According to r2SCAN, tetragonal intermetallic CoNiRhPt (space group I-4m2, #119) has a ρ × λ (worst axis) of 7.29 ×10⁻¹⁶ Ω m² and a current spin polarization of 19 %.

According to r²SCAN+rVV10, monoclinic lanthanum bismuth sulfide (LaBiS3) (space group P21/m, #11) has a shortest Bi–S bond length of 2.69 angstrom and a shortest La–S bond length of 2.88 angstrom.

According to r2SCAN, rhombohedral intermetallic Hf3Ni8Ga (space group R3m, #160) has a free-carrier plasma frequency of 2.59 eV, a square root of the mean-square Fermi velocity of 2.28 ×10⁵ m/s, a ρ_0 × λ of 18.2 ×10⁻¹⁶ Ω m², a smallest principal plasma frequency of 2.53 eV, a highest plasma frequency ω_p in any direction of 2.72 eV and a product of resistivity and electron mean free path along the most favourable axis of 17.3 ×10⁻¹⁶ Ω m².

At the r2SCAN level, monoclinic intermetallic Ag3Sn4 (space group C2/m, #12) shows an imaginary dielectric function ε_2 (interband only) at 3 eV of 6.3 and an imaginary dielectric function ε_2 (interband only) at 5 eV of 4.1.

According to HSE06, triclinic strontium lanthanum cobalt oxide (SrLa2Co3O9) (space group P-1, #2) has a magnitude of the largest Co magnetic moment within atomic spheres of 1.86 μ_B and a magnitude of the largest O magnetic moment within atomic spheres of 0.12 μ_B.

According to r2SCAN, tetragonal intermetallic IrCuZn2 (space group P4/mmm, #123) has a number of 5d electrons per iridium atom in filled states of 8.6, a centroid of the occupied Ir 5d PDOS (E_F = 0) of -2.74 eV, a number of 3d electrons per copper atom in filled states of 9.8, a centroid of the occupied Cu 3d PDOS (E_F = 0) of -3.30 eV, a number of 3d electrons per zinc atom in filled states of 10 and a centroid of the occupied Zn 3d PDOS (E_F = 0) of -7.66 eV.

According to r2SCAN, K2Mn3S4 (space group P2/c) has an elastic modulus c44 of 21.0 GPa, an elastic modulus c55 of 15.5 GPa, an elastic modulus c66 of 10.2 GPa, an elastic modulus c15 of 2.3 GPa, an elastic modulus c25 of -4.3 GPa and an elastic modulus c35 of -3.0 GPa.

According to r2SCAN, tetragonal intermetallic WRh4Zn3 (space group P4/mmm, #123) has a number of 5d electrons per tungsten atom in filled states of 4.8, a centroid of the occupied W 5d PDOS (E_F = 0) of -4.17 eV, a number of 4d electrons per rhodium atom in filled states of 8.5, a centroid of the occupied Rh 4d PDOS (E_F = 0) of -3.17 eV, a number of 3d electrons per zinc atom in filled states of 10 and a centroid of the occupied Zn 3d PDOS (E_F = 0) of -7.52 eV.

At the r2SCAN level, orthorhombic intermetallic Y2Ag3 (space group Fdd2, #43) shows a hyperbolic window width of 0.00 eV and a mean ε2 over 800–2500 nm (interband only, no Drude term) of 48.

According to r2SCAN, tetragonal hafnium germanate (HfGeO4) (space group I41/amd, #141) has a number of 5d electrons per hafnium atom in filled states of 1.6, a barycentre of the filled part of the Hf 5d band referenced to the valence band edge E_v of -3.03 eV, a number of 4s electrons per germanium atom in filled states of 0.5, a barycentre of the filled part of the Ge 4s band referenced to the valence band edge E_v of -6.67 eV, a number of 4p electrons per germanium atom in filled states of 0.9 and a barycentre of the filled part of the Ge 4p band referenced to the valence band edge E_v of -3.76 eV.

According to r2SCAN, tetragonal intermetallic EuAu5Ga (space group I-4m2, #119) has a free-carrier plasma frequency of 3.98 eV, a square root of the mean-square Fermi velocity of 5.56 ×10⁵ m/s, a ρ_0 × λ of 19.3 ×10⁻¹⁶ Ω m², a smallest principal plasma frequency of 3.92 eV, a highest plasma frequency ω_p in any direction of 4.01 eV and a product of resistivity and electron mean free path along the most favourable axis of 18.7 ×10⁻¹⁶ Ω m².

At the r2SCAN level, hexagonal ordered Cu3Ga0.5Al0.5 (space group P-6m2, #187) shows a ΔE_f of -0.1 eV per atom.

At the r²SCAN+rVV10 level, orthorhombic cesium potassium aluminum arsenide (CsK2AlAs2) (space group Ibam, #72) shows a number of 5p electrons per cesium atom in filled states of 5.9, a barycentre of the filled part of the Cs 5p band referenced to the valence band edge E_v of -10.02 eV, a number of 3p electrons per potassium atom in filled states of 6.0, a barycentre of the filled part of the K 3p band referenced to the valence band edge E_v of -14.79 eV, a number of 3p electrons per aluminum atom in filled states of 1.9 and a number of 4s electrons per arsenic atom in filled states of 1.6.

At the r²SCAN shifted to the HSE06 gap level, trigonal ordered Rb0.5Na0.5BH4 (space group P3m1, #156) shows a direct absorption onset at α = 1 μm⁻¹ of 7.51 eV, a calculated optical absorption onset relative to E_g of 0.03 eV, a direct absorption onset at α = 10 μm⁻¹ of 7.97 eV, a direct optical absorption coefficient α at λ = 589 nm of 0.00 per μm and an ideal PCE at 0.5 μm absorber thickness (direct transitions only) of 0.0 %.

According to r²SCAN+rVV10 shifted to the HSE06 gap, monoclinic C5H12GaN (space group P21/c, #14) has a refractive index at 589 nm for light polarized at 8° to a of 1.64, a real part of the refractive index for E ∥ b at 589 nm of 1.66 and a principal refractive index at 589 nm (axis nearly normal to the ab plane) of 1.66.

At the r²SCAN+U level, Ba2CaV2Si4O14 (space group P1) shows a linear pressure coefficient of E_g of -8.3 meV/GPa, a calculated slope of E_g versus the natural logarithm of volume of 0.62 eV, a calculated dE_g^dir/d ln V of 0.95 eV, a volume dependence of the magnetic moment, ∂ln m/∂ln V of 0.11 and a K of 74.4 GPa.

At the r²SCAN+rVV10 level, tetragonal cesium silver chloride (Cs2AgCl7) (space group I4/mmm, #139) shows an electron effective mass m* of 0.52 m_e.

According to r2SCAN, CrAlGe (space group Fdd2) has a shortest Al–Ge bond length of 2.59 angstrom and a shortest Cr–Ge bond length of 2.61 angstrom.

At the r²SCAN+rVV10 shifted to the HSE06 gap level, C6H8MnO4 (space group C2/c) shows a long-wavelength limit of the optical refractive index n_∞ of 1.59, an electronic part of the relative permittivity (ε_el) of 2.54, a RI at 589 nm of 1.61, a birefringence in the long-wavelength limit of 0.094, a birefringence at a wavelength of 589 nm of 0.100 and a V-number of 54.

According to HSE06, orthorhombic calcium metavanadate (CaV2O6) (space group Pmn21, #31) has a calculated band-gap energy of 4.0 eV.

At the HSE06 level, orthorhombic rubidium tantalum tungsten oxide (RbTaWO6) (space group Imma, #74) shows a calculated band-gap energy of 4.2 eV. Experiment gives RbTaWO6 (Fd-3m) a band gap of 3.8 eV (powder).

According to r²SCAN+U, cubic radium manganese neptunium oxide (Ra2MnNpO6) (space group Fm-3m, #225) has an atomic volume of 16 Å³/atom.

At the r²SCAN+rVV10 level, monoclinic SrHPO3·H2O (space group P21/c, #14) shows a linear pressure coefficient of E_g of 119 meV/GPa, a calculated slope of E_g versus the natural logarithm of volume of -4.92 eV, a calculated dE_g^dir/d ln V of -4.99 eV and a K of 41.2 GPa.

According to r²SCAN+rVV10, cubic rubidium lithium indium bromide (Rb2LiInBr6) (space group Fm-3m, #225) has an EFG V_zz (Rb) of 0.00 ×10²¹ V/m², an EFG V_zz (Li) of 0.00 ×10²¹ V/m², an EFG V_zz (In) of 0.00 ×10²¹ V/m², an EFG V_zz (Br) of 26.5 ×10²¹ V/m², a quadrupole asymmetry parameter for bromine of 0.00 and an absolute value of eQV_zz/h at the bromine nucleus of 198 MHz.

At the r²SCAN+U level, CoFe(PO4)2 (space group P1) shows a calculated band-gap energy of 0.5 eV.

According to r2SCAN, monoclinic tantalum molybdenum carbide (TaMoC) (space group C2/m, #12) (remark: metallic, and in good metals electrons carry most of the heat) has a ratio of bulk to shear moduli (K/G) of 1.79, a longitudinal sound velocity of 6.24 km/s, a transverse speed of sound of 3.53 km/s, a mean sound velocity v_m of 3.92 km/s, a θ_Debye of 495 K and a glass limit of κ_lat of 1.3 W/mK.

According to r²SCAN+SOC, monoclinic In2(C2O4)3·6H2O (space group P21/c, #14) has a spin splitting of the valence band of 0.00 meV, a valence-band linear Rashba/Dresselhaus spin-splitting coefficient of 0.00 eV Å, a spin-splitting energy ΔE (CB) of 0.00 meV and a conduction-band spin-splitting constant α of 0.00 eV Å.

According to r2SCAN, hexagonal dysprosium rhodium boride (DyRh3B2) (space group P6/mmm, #191) has an imaginary dielectric function ε_2 (interband only) at 3 eV of 13 and an imaginary dielectric function ε_2 (interband only) at 5 eV of 8.2.

According to r2SCAN, tetragonal ordered Ta0.8Nb0.2Rh (space group P4/mmm, #123) has a free-carrier plasma frequency of 6.91 eV, a square root of the mean-square Fermi velocity of 6.32 ×10⁵ m/s, a ρ_0 × λ of 6.82 ×10⁻¹⁶ Ω m², a smallest principal plasma frequency of 6.62 eV, a highest plasma frequency ω_p in any direction of 7.06 eV and a product of resistivity and electron mean free path along the most favourable axis of 6.28 ×10⁻¹⁶ Ω m².

According to r²SCAN+rVV10, tetragonal intermetallic BaAuBi (space group I41md, #109) has a mean Bader atomic volume of barium of 29.0 Å³, a mean Bader atomic volume of gold of 32.5 Å³ and a mean Bader atomic volume of bismuth of 36.7 Å³.

At the r2SCAN level, Sr2Pd2Zn3 (space group C2/m) shows an EFG V_zz (Sr) of -6.96 ×10²¹ V/m², a quadrupole asymmetry parameter for strontium of 0.40, an absolute value of eQV_zz/h at the strontium nucleus of 51.3 MHz, a highest ν_NQR(Sr) of 8.44 MHz, an EFG V_zz (Pd) of 10.6 ×10²¹ V/m² and a quadrupole asymmetry parameter for palladium of 0.69.

At the r2SCAN level, monoclinic intermetallic Ti8Mo2Ir (space group C2/m, #12) shows an imaginary dielectric function ε_2 (interband only) at 3 eV of 19 and an imaginary dielectric function ε_2 (interband only) at 5 eV of 10.